| Crystal | Case | Method | Remark | Result |
|---|---|---|---|---|
| the reaction CH3CCH* → CH2CCH* + H* on Ir(100) | - | rev-vdW-DF2 | - | TS C···H distance (bond cleavage) 1.45 Å; abs(ν<sub>imag</sub>) at the TS, rigid slab 703 cm⁻¹; Bader charge on the adsorbate in the transition state (net) -0.28 e; zero-point energy correction to the forward activation energy -0.13 eV |
| (10-10)-oriented β-Si<sub>3</sub>N<sub>4</sub> with HBr adsorbed on its bare surface to an areal density of 2.3 nm⁻² | periodic surface cell, 1.32 nm² in area | r2SCAN+rVV10 | a rebuilt layer, which a real surface needn't reach | q_N from Bader analysis before modification, averaged over surface N that will bond to 1 added H -2.28 e; mean Bader charge of surface N bonded to 1 added H, after modification -2.03 e; d<sub>bb</sub>(N–Si), mean over intact back bonds, before modification, surface N bonded to 1 added H 1.614 Å; final mean length of surviving N–Si back bonds at surface N coordinated by 1 added H 1.692 Å |
| amorphous In-Ga mixed oxide with a molar In-to-Ga ratio of 1:1 | Ga atom (neighbours O at 1.82, 1.83, 1.86 and 1.87 Å; nearest metal Ga at 3.16 Å; 3.92 Å from the defect) at an O vacancy holding one H (charge 0; as H on metal; the missing O was bonded to 3 In and 1 Ga; nearest metals Ga at 1.7 Å, In at 2.2 Å, In at 2.7 Å, In at 2.8 Å and Ga at 3.5 Å) | r2SCAN | not checked against measurements; a learned potential made the glass; this method's Ga and In couplings were 30 to 70% too small in two measured radicals; the isotropic part lacks core polarization; this form is never the stable one in HSE06 | isotropic hyperfine parameter for ⁶⁹Ga 109 MHz; gallium-69 principal hyperfine value of least magnitude 105 MHz; principal ⁶⁹Ga hyperfine coupling constant of intermediate magnitude 105 MHz; ⁶⁹Ga HFC tensor principal value of greatest magnitude 118 MHz |
| clean alpha-Al<sub>2</sub>O<sub>3</sub> (1-102) | etch step CH2F2(g) → CH2F (on 1 Al and 1 O) + F (on 1 Al) (CH2F2 breaking its C-F bond), simulation box with 1.22 nm² in-plane area | transition-state theory on r2SCAN+rVV10 | not checked against measurements | log10 of the elementary-step rate per free surface site in s⁻¹ from the gas at p = 1 Torr and T = 250 °C -3.9; log10 of the elementary-step rate per free surface site in s⁻¹ from the gas at p = 1 Torr and T = 600 °C -1.5; log₁₀ of the surface reaction rate constant k (s⁻¹) from the adsorbed state at 25 °C -11.5; log₁₀ of the surface reaction rate constant k (s⁻¹) from the adsorbed state at 250 °C -0.8; log₁₀ of the surface reaction rate constant k (s⁻¹) from the adsorbed state at 600 °C 4.9 |
| polar o-Hf<sub>0.25</sub>Zr<sub>0.75</sub>O<sub>2</sub> with 3.12% of the cations replaced by Si | zero stress, single Zr<sub>24</sub>Hf<sub>7</sub>SiO<sub>64</sub> SQS cell, homogeneous polarization switching with polar and spacer layers interchanged | r2SCAN+rVV10 | this method missed its lab check; another path to the same state is lower; real films switch at far lower fields | intrinsic switching field from the maximum slope of the energy path, forward 13.5 MV/cm; intrinsic coercive field for backward switching, from the steepest slope of the energy path 13.5 MV/cm |
| Si–Si oxidation reaction between the ClO⁻ anion and the Si(SiH<sub>3</sub>)<sub>2</sub>F–SiH<sub>3</sub> molecular cluster model of silicon in water | explicit solvation by 3 extra waters, 1 molar etchant, oxidation in more than one elementary step | ωB97M-V/SMD//B3LYP-D4 | this method missed its lab check; no saddle was found, so a constrained structure stands in for it | electronic energy of transition state 1 (silicon–oxygen bond formation) referenced to the infinitely separated reactants -34.1 kJ/mol |
| bare Re(0001) surface | ordered monolayer of the phosphonic acid C8H19O3P (R-PO(OH)2 → RPO3H* + ½ H2, R = octyl), Γ = 5.08 molecules nm⁻², 1/cell | rev-vdW-DF2 | - | number of tail bonds in the gauche conformation 0 per cell; average number of bonds formed with the substrate 3 per molecule; average O–Re bond length (molecule–surface) 2.28 Å |
| amorphous In-Ga-Zn oxide (In:Ga:Zn = 1:1:2) | O atom (bonded to 1 In, 1 Ga and 1 Zn; 3.71 Å from the defect) at an O vacancy holding one H (charge +1; as H on metal; the missing O was bonded to 2 Ga and 1 Zn; nearest metals Ga at 1.8 Å, Zn at 2.2 Å, Ga at 2.9 Å, Zn at 3.1 Å and Zn at 3.2 Å) | r2SCAN | not checked against measurements; a learned potential made the glass; includes a lasting rearrangement of the glass; without the cell's charged background, about 0.2 eV higher per unit of positive charge; with the core hole its sign may differ | initial-state O 1s core-level binding energy shift relative to the O average in the defect-free film 0.07 eV; O 1s binding energy shift in the initial-state approximation, relative to the same atom without the defect 0.34 eV |
| Ti-doped rock-salt MgO (1 Ti replacing Mg, 1 Mg vacancy, 16 formula units) | lowest-energy config. found, stress = 0, SG I4/mmm, pseudocubic a ≤ b ≤ c | PBEsol on r2SCAN+rVV10 geometries | not checked against measurements | average Born effective charge of Mg along the a axis 1.99 e; average Z*<sub>bb</sub>(Mg) 1.99 e; avg. Mg Born effective charge (BEC, cc component) 1.98 e; average Born effective charge of Ti along the a axis 4.78 e; average Z*<sub>bb</sub>(Ti) 4.78 e; avg. Ti Born effective charge (BEC, cc component) 4.56 e |
| magnesium oxide | Hg<sub>Mg</sub> center, charge +2, spin 1, about Oh symmetry, nucleus: Mg with 6 O at 2.03 to 2.13 Å, 4.29 Å from the atom with the most spin, mean of 6 alike | HSE06 | the isotropic part lacks core polarization | magnesium-25 hyperfine interaction along the principal axis of weakest coupling 0.21 MHz; principal value of A(²⁵Mg) with the second-largest magnitude 0.21 MHz; ²⁵Mg HFC principal component A<sub>ii</sub> (largest in magnitude) -0.60 MHz |
| the reaction Ru(hfac)2(CO)2(g) + 17 H2(g) → Ru(s) + 6 CO(g) + 6 CH4(g) + 12 HF(g) | hfac: hexafluoroacetylacetonate | optB88-vdW//rev-vdW-DF2 | this method missed its lab check, putting depositions too far uphill | electronic contribution to the reaction energy -6.39 eV; Δ<sub>r</sub>G at 200 °C, p<sub>i</sub> = 1 bar for every gas -10.85 eV; Δ<sub>r</sub>G at 300 °C, p<sub>i</sub> = 1 bar for every gas -12.15 eV; Δ<sub>r</sub>G at 400 °C, p<sub>i</sub> = 1 bar for every gas -13.40 eV |
| HfS<sub>2</sub> in space group P-3m1 doped to 1.7×10²¹ cm⁻³ with Ta on the Hf sublattice (11.1% of sites) | layered crystal in bulk form, neutral dopant superlattice, r2SCAN+rVV10 cell parameters of the undoped host, SOC excluded | HSE06 on r2SCAN+rVV10 geometries | not checked against measurements; its carriers are neither clearly free nor bound; the conduction band edge is ill-defined | doping-induced shift of the lowest sublevel of the split conduction band edge (majority spin) -0.473 eV; lowest majority-spin CBM sublevel spectral weight 71 %; energy change from undoped to doped crystal for the second-lowest majority-spin sublevel of the conduction band minimum 0.304 eV; w<sub>2</sub> of the split conduction band minimum (majority spin) 10 %; doping-induced shift of the third-lowest level into which the conduction band edge splits, majority spin 0.458 eV; spectral weight of the third-lowest level into which the conduction band edge splits, majority spin 17 % |
| Ge dangling bond with mixed back-bonding (two Si, one Ge) near SiO<sub>2</sub>-covered relaxed Si<sub>0.75</sub>Ge<sub>0.25</sub>(001) | 1.4 Å into the Si0.75Ge0.25 from interface 1, total charge 0, reaction: Ge• + H2O → Ge-OH + H | r2SCAN | one path at one site in one model; the released atom ends up bonded, not free; the products have a lower arrangement; not checked against measurements | energy of the reaction-path end point relative to the neutral dangling bond and H<sub>2</sub>O at infinite separation 0.88 eV |
| monoclinic HfO<sub>2</sub> (-111) surface after fluorination (18.3 × 10¹⁴ F atoms/cm²) | F atom (bonded to B; one of 2 alike) of intact adsorbed BF3, coverage 0.76 × 10¹⁴ cm⁻² | HSE06 ΔSCF on r2SCAN+rVV10 geometries | its lab check passed, but had no case like this; the surface is metastable, as it has a lower form; a bond of the surface opens | E<sub>B</sub>(F 1s) (adsorbate-free surface E<sub>vac</sub> = 0, calibrated to one experimental line) 692.76 eV |
| monoclinic zirconia | Rh<sub>Zr</sub> center, charge 0, spin 1/2, about C1 symmetry, nucleus: O with 1 Rh at 2.07 Å and 3 Zr at 2.17 to 2.29 Å, 2.07 Å from the atom with the most spin | HSE06 | - | ¹⁷O A<sub>iso</sub> 0.22 MHz; uniaxial hyperfine constant b of the oxygen-17 nucleus (A∥ = a + 2b) -3.05 MHz; ¹⁷O nuclear quadrupole coupling e²Qq/h -4.39 MHz; quadrupolar asymmetry parameter η<sub>Q</sub> 0.26; net unpaired spin inside the atomic Voronoi polyhedron 0.011 electrons; p contribution to the site's PAW-sphere spin magnetisation 0.006 electrons |
| amorphous mixed oxide of indium, gallium and zinc in the atomic proportions 1:2:1 | O atom (bonded to 2 In and 1 Ga; to 1 In, 1 Ga and 1 Zn without the defect; 2.75 Å from the defect) at an O vacancy (charge +2; the missing O was bonded to 1 In and 2 Zn; nearest metals Zn at 2.0 Å, In at 2.0 Å, Zn at 2.1 Å, Ga at 3.5 Å and In at 3.7 Å) | HSE06 on r2SCAN geometries | such values missed their lab check; a learned potential made the glass; includes a lasting rearrangement of the glass | NQCC C_Q for ¹⁷O 4.73 MHz |